DFT results

Task: estimate the hybrid DFT (HSE06) result for the (V_O + F) complex near the SiO₂/Si₀.₇₅Ge₀.₂₅(110) interface with Si₀.₇₅Ge₀.₂₅ coherently strained to Si (0.3 Å into the amorphous SiO2 from interface 1) (remark: one site in one model).
Answer: total spin moment in charge state -1 0.00 μB, closest-neighbor bond length of the F atom, to Si, charge state -1 1.667 Å and IAO atomic charge of F for the defect in charge state -1 -0.59 e

Task: estimate the hybrid DFT (HSE06) result for an In dangling bond (backed by two P and one O) with Si in place of the In near the interface of HfO2 on In-terminated InP(001) (1.0 Å into the InP from interface 2, the lower cation-terminated (001) face of InP against HfO2) (remark: one site in one model).
Answer: total spin moment in charge state 0 0.00 μB, closest-neighbor bond length of the Si atom, to O, charge state 0 1.639 Å and IAO atomic charge of Si for the defect in charge state 0 1.16 e

Q: What does hybrid DFT (HSE06) give for an N dangling bond + F, backed by two Si, near the interface of Si₃N₄ on polar GaN faces (2.5 Å into the amorphous Si3N4 from interface 2, the N face, (000-1), of GaN against Si3N4) (remark: one site in one model; the passivant doesn't stay bonded at the defect; the defect moves or rebonds away from this site)?
A: The total spin moment in charge state 0 is 0.00 μB, the closest-neighbor bond length of the F atom, to Si, charge state 0 is 1.590 Å and the IAO atomic charge of F for the defect in charge state 0 is -0.52 e.

Task: estimate the hybrid DFT (HSE06) result for an N vacancy near the SiO₂/polar-Al₀.₂₅Ga₀.₇₅N interfaces (5.9 Å into the Al0.25Ga0.75N from interface 2, the N face, (000-1), of Al0.25Ga0.75N against SiO2, at a site bonded to 2 Al + 2 Ga) (remark: one site in one model).
Answer: total spin moment in charge state +2 1 μB, minimum Al-Ga distance across the vacancy (q = +2) 3.48 Å and Hirshfeld spin moment of the Ga atom carrying the most spin, charge state +2 0.21 μB

Task: estimate the hybrid DFT (HSE06) result for an O vacancy with 2 neighboring O replaced by 2 N, near the a-SiO₂/a-InGaZnO₄ interface (2.2 Å into the amorphous InGaZnO4 from interface 1) (remark: one site in one model).
Answer: total spin moment in charge state +1 1 μB and Hirshfeld spin moment of the N atom carrying the most spin, charge state +1 0.80 μB

Q: What does hybrid DFT (HSE06) give for O on N's site with added H near the interface of Al2SiO5 on GaN(0001) (4.1 Å into the GaN from interface 1, the Ga face, (0001), of GaN against Al2SiO5) (remark: one site in one model)?
A: The total spin moment in charge state +1 is 1 μB and the Hirshfeld spin moment of the Ga atom carrying the most spin, charge state +1 is 0.31 μB.

Q: What does r2SCAN+rVV10 give for H₂ (one molecule) on pristine free-standing single-layer 1H-WSe₂ (in its physisorption well)?
A: The total spin magnetic moment is 0.00 μB.

Task: estimate the hybrid DFT (HSE06) result for near-interface V_Ga, fully strained (pseudomorphic) Al₀.₂₅Ga₀.₇₅N on GaN(0001) (1.6 Å into the GaN from interface 2, the N face, (000-1), of GaN against Al0.25Ga0.75N, at a site bonded to 4 N) (remark: one site in one model).
Answer: total spin moment in charge state -3 0.00 μB and shortest N–N internuclear distance across the vacancy with defect charge q = -3 3.50 Å

Q: What does hybrid DFT (HSE06) give for an O vacancy near the interface of amorphous ZrO2 on amorphous SiO2 (5.7 Å into the amorphous ZrO2 from interface 2, at a site bonded to 3 Zr) (remark: one site in one model)?
A: The total spin moment in charge state -2 is 2 μB, the shortest Zr–Zr internuclear distance across the vacancy with defect charge q = -2 is 3.05 Å and the Hirshfeld spin moment of the Zr atom carrying the most spin, charge state -2 is 0.57 μB.

Q: What does hybrid DFT (HSE06) give for F_i near the a-HfO₂/a-In₃GaZn₂O₈ interface (0.6 Å into the amorphous HfO2 from interface 2, bonded to 1 Hf at charge +1, bonded to 2 Hf at charge -1) (remark: one site in one model)?
A: The total spin moment in charge state -1 is 0.00 μB, the closest-neighbor bond length of the F atom, to Hf, charge state -1 is 2.067 Å and the IAO atomic charge of F for the defect in charge state -1 is -0.53 e.

Task: estimate the hybrid DFT (HSE06) result for V_O–S complex near the a-ZrO₂/a-Al₂O₃ interface (0.1 Å into the amorphous Al2O3 from interface 1) (remark: one site in one model).
Answer: total spin moment in charge state +4 0.00 μB, closest-neighbor bond length of the S atom, to O, charge state +4 1.571 Å and IAO atomic charge of S for the defect in charge state +4 0.91 e

Q: What does hybrid DFT (HSE06) give for HfO₂/GaN(0001) interface with a nearby nitrogen vacancy (4.1 Å into the GaN from interface 1, the Ga face, (0001), of GaN against HfO2, at a site bonded to 4 Ga) (remark: one site in one model)?
A: The total spin moment in charge state +2 is 1 μB, the shortest Ga–Ga internuclear distance across the vacancy with defect charge q = +2 is 3.50 Å and the Hirshfeld spin moment of the Ga atom carrying the most spin, charge state +2 is 0.17 μB.